According to HSE06-D3//r2SCAN+rVV10, the O adatom on clean rutile TiO<sub>2</sub>(110) (coverage 0.87 per nm²) (remark: not checked against measurements; depends on the slab's thickness) has an adsorbate binding energy E<sub>b</sub> (more negative = stronger binding) of -1.74 eV and a ΔE<sub>ads</sub> relative to ½ O<sub>2</sub>(g) of 0.98 eV.